Q: What does r2SCAN give for Zr2Hf4SeS (Amm2)?
A: The mean Se–neighbor distance (9 nearest neighbors) is 2.808 Å.